Relaxed structures from a DFT study of these cases:
- the reaction Hf(THF)* + THF(g) → Hf(THF)2* at a top Hf atom (originally bonded to 6 F; already out on the surface, 6.3 Å from its lattice site) on fluorinated monoclinic HfO2(-111), with 18.3 F per nm²
- the reaction Hf(THF)2* + 4 F* → Hf vacancy + HfF4(THF)2(g) at a top Hf atom (originally bonded to 6 F; already out on the surface, 6.3 Å from its lattice site) on fluorinated monoclinic HfO2(-111), with 18.3 F per nm²
- the reaction Hf* + 4 F* → Hf vacancy + HfF4(g) at a top Hf atom (originally bonded to 6 F; already out on the surface, 6.3 Å from its lattice site) on fluorinated monoclinic HfO2(-111), with 18.3 F per nm²
- the reaction Hf* + 4 F* + 2 THF(g) → Hf vacancy + HfF4(THF)2(g) at a top Hf atom (originally bonded to 6 F; already out on the surface, 6.3 Å from its lattice site) on fluorinated monoclinic HfO2(-111), with 18.3 F per nm²
- a top Hf atom (originally bonded to 6 F; already out on the surface, 6.3 Å from its lattice site) carrying 1 THF on fluorinated monoclinic HfO2(-111), with 18.3 F per nm²
- a top Hf atom (originally bonded to 6 F; already out on the surface, 6.3 Å from its lattice site) carrying 2 THF on fluorinated monoclinic HfO2(-111), with 18.3 F per nm²

They can include metastable forms and reference structures, such as a clean host or a free molecule. Learned potentials proposed many of the starting structures, and made any amorphous part.

A slab (C8F48H16Hf36O50), relaxed in r2SCAN+rVV10 with the first 48 atoms held:
158
Lattice="11.8704 0 0 -4.9449 11.0328 0 0 0 30" pbc="T T F"
F 9.338 1.95 6.002
F 3.736 5.632 6
F -1.868 9.308 6
F 6.496 1.331 6.55
F 0.893 5.012 6.549
F 7.156 8.689 6.55
F 2.478 2.904 6.79
F 8.741 6.584 6.793
F 3.136 10.257 6.793
F -0.059 2.375 6.91
F 6.208 6.051 6.912
F 0.603 9.726 6.913
F 7.902 3.656 7.112
F 2.297 7.333 7.113
F -3.308 11.009 7.113
F 10.588 0.273 7.436
F 4.982 3.952 7.436
F -0.624 7.63 7.437
O 4.238 0.622 7.831
Hf 9.644 2.478 7.787
O -1.368 4.301 7.831
Hf 4.039 6.155 7.787
O 4.898 7.978 7.832
Hf -1.566 9.832 7.787
Hf 6.326 0.195 8.047
Hf 0.721 3.875 8.045
Hf 6.986 7.552 8.046
Hf 3.796 2.488 8.232
Hf -1.809 6.166 8.234
Hf 4.457 9.844 8.233
F 8.348 0.873 8.5
F 2.743 4.551 8.499
F -2.862 8.229 8.502
Hf 0.484 0.349 8.714
Hf 6.749 4.027 8.713
Hf 1.143 7.705 8.713
F 1.806 2.053 8.871
O 5.873 2.157 8.941
F 8.072 5.729 8.873
O 0.267 5.835 8.941
F 2.467 9.407 8.875
O 6.533 9.512 8.942
O -0.677 2.062 9.205
O 5.588 5.74 9.205
O -0.017 9.419 9.206
O 8.494 3.226 9.455
O 2.889 6.904 9.455
O -2.716 10.583 9.456
O 3.803 2.911 10.182
O -1.792 6.583 10.171
O 4.475 10.293 10.165
O 6.609 0.189 10.494
O 1.011 3.878 10.509
O 7.25 7.555 10.483
O 0.208 0.265 10.806
O 6.481 3.942 10.816
O 0.884 7.618 10.819
Hf 5.484 1.985 11.115
Hf -0.112 5.656 11.103
Hf 6.152 9.336 11.108
O 4.201 0.421 11.236
Hf -0.263 2.309 11.252
O -1.38 4.087 11.286
Hf 5.978 5.989 11.289
O 4.851 7.776 11.262
Hf 0.367 9.685 11.302
Hf 8.544 3.499 11.516
Hf 2.932 7.15 11.488
O -1.568 9.043 11.548
Hf -2.681 10.848 11.513
O 9.669 1.694 11.606
O 4.016 5.367 11.563
Hf 8.384 0.116 11.724
Hf -2.856 7.482 11.722
Hf 2.788 3.748 11.79
O 1.748 1.843 12.045
O 8.029 5.546 11.987
O 2.441 9.207 12.024
O 7.243 1.902 12.292
O 1.631 5.598 12.342
O -3.974 9.272 12.304
O -1.171 6.528 12.642
O 5.072 10.161 12.641
O 4.487 2.845 12.689
F -0.183 2.635 13.324
O 5.989 6.297 13.331
O 0.453 10.055 13.356
O 8.715 3.675 13.599
O -2.282 10.968 13.581
O 3.184 7.329 13.682
O -3.218 7.342 13.847
O 8.042 0.026 13.942
O 2.392 3.677 13.917
Hf 7.689 5.391 14.093
F 0.738 7.515 14.106
Hf 2.143 9.174 14.087
O 0.17 0.08 14.245
Hf 1.449 1.656 14.238
Hf 7.691 2.12 14.451
F -0.008 5.183 14.53
Hf 2.01 5.651 14.482
F 6.208 8.738 14.499
O 6.456 3.791 14.551
Hf -1.275 6.888 14.628
Hf -3.537 9.371 14.562
F 5.676 1.338 14.659
Hf 5.185 10.747 14.653
F 9.763 1.676 14.771
Hf 4.508 3.4 14.773
O 3.991 5.319 15.003
Hf 4.939 7.081 15.01
O -1.488 8.85 14.958
Hf -0.707 10.719 15.066
F 3.346 1.707 15.158
F 3.933 9.076 15.258
F 9.311 5.521 15.454
F 6.711 6.21 15.708
F 1.143 9.735 15.741
F 0.754 2.35 15.871
F -2.811 10.838 15.888
F 2.195 7.175 16.062
F 7.959 8.558 16.251
F 7.734 1.917 16.352
F 1.675 4.894 16.369
F -0.355 6.795 16.485
F 5.475 10.633 16.546
F 4.708 3.18 16.654
F 4.451 0.108 16.914
H -0.846 3.798 16.939
F 4.797 7.259 16.893
H 3.476 9.164 17.58
Hf 1.216 6.349 17.896
H 0.34 1.388 17.986
H 1.955 3.076 18.043
C -0.918 3.977 18.015
H 6.605 0.112 18.139
H -1.6 4.799 18.229
H 9.944 2.084 18.279
H -0.027 9.425 18.352
O 0.397 4.392 18.501
O 1.77 8.374 18.468
C 3.148 8.896 18.58
C 0.195 2.037 18.847
C -1.187 2.706 18.785
C 1.194 3.194 18.813
F 2.74 5.805 18.881
H 3.766 8.088 18.961
C 0.824 9.371 19.023
F -0.184 6.814 19.109
C 1.64 10.638 19.104
H 3.824 10.82 19.271
C 3.024 10.109 19.474
H 6.172 0.295 19.841
H 0.314 1.439 19.75
H 10.316 2.949 19.784
H 1.666 3.405 19.771
H 0.512 9 19.999
H 3.065 9.823 20.527

A slab (C8F48H16Hf36O50), relaxed in r2SCAN+rVV10 with the first 48 atoms held:
158
Lattice="11.8704 0 0 -4.9449 11.0328 0 0 0 30" pbc="T T F"
F 9.338 1.95 6.002
F 3.736 5.632 6
F -1.868 9.308 6
F 6.496 1.331 6.55
F 0.893 5.012 6.549
F 7.156 8.689 6.55
F 2.478 2.904 6.79
F 8.741 6.584 6.793
F 3.136 10.257 6.793
F -0.059 2.375 6.91
F 6.208 6.051 6.912
F 0.603 9.726 6.913
F 7.902 3.656 7.112
F 2.297 7.333 7.113
F -3.308 11.009 7.113
F 10.588 0.273 7.436
F 4.982 3.952 7.436
F -0.624 7.63 7.437
O 4.238 0.622 7.831
Hf 9.644 2.478 7.787
O -1.368 4.301 7.831
Hf 4.039 6.155 7.787
O 4.898 7.978 7.832
Hf -1.566 9.832 7.787
Hf 6.326 0.195 8.047
Hf 0.721 3.875 8.045
Hf 6.986 7.552 8.046
Hf 3.796 2.488 8.232
Hf -1.809 6.166 8.234
Hf 4.457 9.844 8.233
F 8.348 0.873 8.5
F 2.743 4.551 8.499
F -2.862 8.229 8.502
Hf 0.484 0.349 8.714
Hf 6.749 4.027 8.713
Hf 1.143 7.705 8.713
F 1.806 2.053 8.871
O 5.873 2.157 8.941
F 8.072 5.729 8.873
O 0.267 5.835 8.941
F 2.467 9.407 8.875
O 6.533 9.512 8.942
O -0.677 2.062 9.205
O 5.588 5.74 9.205
O -0.017 9.419 9.206
O 8.494 3.226 9.455
O 2.889 6.904 9.455
O -2.716 10.583 9.456
O 3.803 2.911 10.181
O -1.793 6.582 10.173
O 4.476 10.292 10.165
O 6.608 0.189 10.492
O 1.01 3.879 10.509
O 7.251 7.555 10.487
O 0.208 0.263 10.806
O 6.481 3.944 10.816
O 0.884 7.617 10.819
Hf 5.486 1.983 11.111
Hf -0.115 5.659 11.106
Hf 6.153 9.336 11.11
O 4.2 0.422 11.236
Hf -0.264 2.31 11.249
O -1.38 4.088 11.287
Hf 5.979 5.991 11.294
O 4.852 7.776 11.261
Hf 0.366 9.685 11.298
Hf 8.543 3.502 11.517
Hf 2.935 7.15 11.486
O -1.568 9.043 11.547
Hf -2.681 10.845 11.512
O 9.668 1.696 11.604
O 4.016 5.366 11.565
Hf 8.387 0.118 11.722
Hf -2.854 7.481 11.729
Hf 2.787 3.748 11.784
O 1.746 1.842 12.041
O 8.029 5.547 11.991
O 2.441 9.206 12.017
O 7.243 1.903 12.287
O 1.633 5.599 12.342
O -3.972 9.269 12.307
O 5.073 10.161 12.642
O 4.485 2.846 12.685
O -1.168 6.53 12.651
F -0.188 2.63 13.322
O 5.987 6.299 13.337
O 0.45 10.054 13.351
O 8.714 3.677 13.6
O -2.283 10.968 13.585
O 3.187 7.327 13.681
O 8.038 0.026 13.935
O 2.392 3.674 13.913
O -3.216 7.339 13.854
Hf 7.687 5.392 14.101
F 0.746 7.51 14.111
Hf 2.145 9.175 14.075
O 0.175 0.069 14.248
Hf 1.443 1.653 14.23
Hf 7.69 2.119 14.446
O 6.451 3.789 14.541
F -0.004 5.175 14.518
Hf 2.009 5.647 14.472
F 6.203 8.731 14.501
F 5.665 1.338 14.64
Hf -1.264 6.88 14.646
Hf -3.536 9.362 14.57
Hf 5.186 10.743 14.659
F 9.757 1.67 14.776
Hf 4.506 3.394 14.761
O 3.987 5.311 15.024
Hf 4.93 7.081 15.028
O -1.482 8.843 14.963
Hf -0.705 10.714 15.06
F 3.333 1.709 15.165
F 3.916 9.085 15.26
F 9.312 5.52 15.461
F 6.694 6.193 15.719
F 1.13 9.709 15.73
F 0.727 2.308 15.869
F -2.786 10.811 15.905
F 2.22 7.106 16.066
F 7.701 1.913 16.343
F 7.962 8.543 16.255
F 1.636 4.815 16.359
F -0.306 6.781 16.486
F 5.506 10.611 16.54
F 4.717 3.172 16.65
F 4.489 0.152 16.9
F 4.828 7.359 16.899
H 2.147 1.746 17.676
H -0.221 3.352 17.67
H 3.193 8.845 17.68
H 1.91 10.938 17.743
Hf 1.261 6.2 17.898
H -0.458 9.29 18.172
H 3.254 3.762 18.337
O 1.341 8.297 18.446
C 2.597 9.063 18.561
H 0.003 1.185 18.659
C 2.045 1.976 18.734
C 0.091 3.347 18.716
F 2.958 6.228 18.747
C 2.14 10.493 18.71
O 1.276 4.213 18.832
C 2.488 3.395 19.015
C 0.22 9.089 18.998
C 0.572 1.976 19.148
F -0.257 6.252 19.059
H 7.845 0.07 19.196
H 2.639 1.254 19.294
H -0.678 3.784 19.349
H 5.149 0.173 19.428
H 3.12 8.686 19.442
C 0.866 10.349 19.543
H -0.27 8.471 19.745
H 2.805 3.552 20.048
H 0.474 1.864 20.23
H 1.111 10.226 20.601

A slab (C8F48H16Hf36O50), relaxed in r2SCAN+rVV10 with the first 48 atoms held:
158
Lattice="11.8704 0 0 -4.9449 11.0328 0 0 0 30" pbc="T T F"
F 9.338 1.95 6.002
F 3.736 5.632 6
F -1.868 9.308 6
F 6.496 1.331 6.55
F 0.893 5.012 6.549
F 7.156 8.689 6.55
F 2.478 2.904 6.79
F 8.741 6.584 6.793
F 3.136 10.257 6.793
F -0.059 2.375 6.91
F 6.208 6.051 6.912
F 0.603 9.726 6.913
F 7.902 3.656 7.112
F 2.297 7.333 7.113
F -3.308 11.009 7.113
F 10.588 0.273 7.436
F 4.982 3.952 7.436
F -0.624 7.63 7.437
O 4.238 0.622 7.831
Hf 9.644 2.478 7.787
O -1.368 4.301 7.831
Hf 4.039 6.155 7.787
O 4.898 7.978 7.832
Hf -1.566 9.832 7.787
Hf 6.326 0.195 8.047
Hf 0.721 3.875 8.045
Hf 6.986 7.552 8.046
Hf 3.796 2.488 8.232
Hf -1.809 6.166 8.234
Hf 4.457 9.844 8.233
F 8.348 0.873 8.5
F 2.743 4.551 8.499
F -2.862 8.229 8.502
Hf 0.484 0.349 8.714
Hf 6.749 4.027 8.713
Hf 1.143 7.705 8.713
F 1.806 2.053 8.871
O 5.873 2.157 8.941
F 8.072 5.729 8.873
O 0.267 5.835 8.941
F 2.467 9.407 8.875
O 6.533 9.512 8.942
O -0.677 2.062 9.205
O 5.588 5.74 9.205
O -0.017 9.419 9.206
O 8.494 3.226 9.455
O 2.889 6.904 9.455
O -2.716 10.583 9.456
O 3.803 2.911 10.18
O -1.792 6.583 10.175
O 4.477 10.292 10.165
O 6.608 0.189 10.491
O 1.009 3.88 10.51
O 7.252 7.554 10.488
O 0.208 0.263 10.806
O 6.482 3.944 10.816
O 0.884 7.618 10.819
Hf 5.487 1.983 11.109
Hf -0.117 5.66 11.108
Hf 6.153 9.335 11.109
O 4.2 0.422 11.236
Hf -0.265 2.309 11.25
O -1.38 4.087 11.285
Hf 5.98 5.99 11.295
O 4.852 7.775 11.259
Hf 0.366 9.684 11.297
Hf 8.543 3.502 11.519
Hf 2.935 7.152 11.485
O -1.567 9.043 11.545
Hf -2.682 10.845 11.512
O 9.669 1.695 11.606
O 4.015 5.367 11.564
Hf 8.387 0.116 11.723
Hf -2.853 7.481 11.733
Hf 2.785 3.749 11.78
O 1.745 1.842 12.045
O 8.03 5.547 11.992
O 2.44 9.207 12.022
O 7.242 1.903 12.286
O 1.632 5.603 12.341
O -3.971 9.268 12.306
O 5.07 10.156 12.642
O 4.486 2.85 12.68
O -1.166 6.531 12.657
F -0.189 2.637 13.321
O 5.988 6.297 13.337
O 0.45 10.051 13.351
O 8.715 3.676 13.6
O -2.281 10.962 13.581
O 3.188 7.327 13.681
O 8.038 0.027 13.932
O 2.394 3.681 13.908
O -3.212 7.342 13.857
Hf 7.69 5.393 14.1
F 0.745 7.516 14.113
Hf 2.144 9.177 14.083
O 0.17 0.072 14.224
Hf 1.433 1.653 14.234
Hf 7.687 2.117 14.448
O 6.453 3.79 14.539
F 0.003 5.179 14.521
Hf 2.012 5.65 14.465
F 6.208 8.729 14.497
F 5.66 1.34 14.622
Hf -3.54 9.364 14.569
Hf 4.507 3.399 14.746
Hf -1.261 6.882 14.657
Hf 5.185 10.745 14.657
F 9.752 1.671 14.789
O 3.987 5.313 15.034
Hf 4.932 7.086 15.031
O -1.482 8.848 14.976
Hf -0.709 10.721 15.041
F 3.331 1.716 15.146
F 3.917 9.088 15.261
F 9.313 5.521 15.461
F 6.697 6.193 15.719
F 1.134 9.738 15.736
F 0.714 2.326 15.862
F -2.813 10.834 15.889
F 2.219 7.119 16.057
F 7.673 1.884 16.341
F 7.976 8.54 16.258
F 1.647 4.814 16.367
F -0.297 6.767 16.497
F 5.551 10.582 16.521
F 4.734 3.149 16.635
F 4.446 0.173 16.885
F 4.831 7.356 16.898
H 2.439 1.99 17.576
Hf 1.316 6.196 17.891
H -0.812 9.147 17.878
H 2.722 9.276 17.945
H 0.419 3.227 18.016
H 6.139 0.085 18.273
H 3.938 4.297 18.404
O 0.978 8.264 18.46
C 2.147 2.03 18.624
F 2.952 6.648 18.745
C 1.122 3.119 18.838
C -0.334 8.837 18.805
C 2.058 9.215 18.805
H 1.768 1.048 18.906
O 1.921 4.346 18.918
F -0.205 5.844 18.99
H 4.268 2.077 19.148
C 1.343 10.501 19.156
C 3.321 4.009 19.252
H -0.908 8.046 19.279
C 3.322 2.509 19.475
H 2.599 8.782 19.644
H -0.777 10.773 19.645
C -0.001 10.011 19.7
H 0.584 3.023 19.784
H 6.856 0.037 19.891
H 3.589 4.6 20.124
H 3.163 2.271 20.53
H 0.097 9.681 20.737
